Calculated properties

Task: estimate the r2SCAN+rVV10 result for C17H18N2O [#2].
Answer: field gradient Vzz (O) -16.1 ×10²¹ V/m², field gradient's asymmetry (O) 0.12, quadrupole coupling size (O) 9.94 MHz and highest NQR line (O) 2.97 MHz

Task: estimate the r2SCAN+rVV10 result for Sn2SbSe6 [#12].
Answer: interband ε2 (0.5 eV) 0.00, interband ε2 (0.75 eV) 0.34, interband ε2 (1 eV) 11, interband ε2 (1.25 eV) 5.7, interband ε2 (1.5 eV) 3.4 and interband ε2 (2 eV) 2.8

Q: What does r²SCAN give for Zr5Ge2Bi2 [#64]?
A: The electrons per atom (filled shells, Bi 6s) is 1.6, the band centre from the Fermi level (filled shells, Bi 6s) is -11.63 eV, the electrons per atom (filled shells, Bi 6p) is 3.6 and the band centre from the Fermi level (filled shells, Bi 6p) is -3.26 eV.

Q: What does r²SCAN give for AlGa4Cu3Y2 [#115]?
A: The colour CIELAB (L*) is 77, the colour CIELAB (a*) is -1, the colour CIELAB (b*) is 3 and the colour CIELAB (C*) is 3.

Q: What does r²SCAN give for Ti5FeZn4 [P4/mmm]?
A: The volume is 15 Å³ per atom.

Task: estimate the r2SCAN+rVV10 shifted to the HSE06 gap result for NbRb3Se4 [#217].
Answer: direct absorption at 589 nm 0.00 per μm and efficiency of an ideal solar cell 0.5 μm thick by direct absorption 10.3 %

Q: What does r²SCAN give for CoLaC2 [#76]?
A: The interband ε2 (3 eV) is 11 and the interband ε2 (5 eV) is 5.6.

Q: What does r2SCAN+U give for V2AlF9 [#164]?
A: The mean Bader basin volume (Al) is 3.0 Å³, the mean Bader basin volume (V) is 7.7 Å³ and the mean Bader basin volume (F) is 14.8 Å³.

Task: estimate the HSE result for Sr(BrO3)2 (strontium bromate) [#9].
Answer: computed band gap 6.0 eV

Q: What does r²SCAN give for Ni2NbB2 [#36]?
A: The states at the Fermi level per eV per atom of its element (Nb 4d) is 0.84, the states at the Fermi level per eV per atom of its element (Ni 3d) is 0.62 and the states at the Fermi level per eV per atom of its element (B 2p) is 0.19.

Q: What does r²SCAN give for ScSb2 [#62]?
A: The mean interband ε2 from 800 to 2500 nm is 29.

Q: What does r²SCAN give for Tl2Pt3 [#194]?
A: The electrons per atom (filled shells, Pt 5d) is 9.0, the band centre from the Fermi level (filled shells, Pt 5d) is -2.95 eV, the electrons per atom (filled shells, Tl 6s) is 1.4, the band centre from the Fermi level (filled shells, Tl 6s) is -6.77 eV, the electrons per atom (filled shells, Tl 6p) is 1.8 and the band centre from the Fermi level (filled shells, Tl 6p) is -3.98 eV.

Q: What does r²SCAN give for Zn2Cu2Ca3P4 [#164]?
A: The shear modulus is 54.1 GPa, the Young's modulus is 132 GPa, the Poisson ratio is 0.22, the density is 4.07 g/cm³, the hydrostatic bulk modulus is 76.1 GPa and the universal anisotropy index is 0.34.

Task: estimate the r2SCAN+rVV10 result for RbBaVSe4 [P21/m].
Answer: electrons per atom (filled shells, Rb 4p) 6.0, band centre from the valence band top (filled shells, Rb 4p) -10.42 eV, electrons per atom (filled shells, Ba 5p) 6.0, band centre from the valence band top (filled shells, Ba 5p) -12.50 eV, electrons per atom (filled shells, V 3d) 3.8 and band centre from the valence band top (filled shells, V 3d) -2.26 eV

Task: estimate the r²SCAN result for Sc3BC3 [#123].
Answer: elastic constant (C11) 288 GPa, elastic constant (C12) 66.8 GPa, elastic constant (C13) 68.1 GPa, elastic constant (C33) 316 GPa, elastic constant (C44) -1.0 GPa and elastic constant (C66) 114 GPa

Task: estimate the r²SCAN result for VMgEu2O6 [#12].
Answer: mean Bader charge (Eu) 1.91 e, mean Bader charge (Mg) 1.75 e, mean Bader charge (V) 2.36 e and mean Bader charge (O) -1.32 e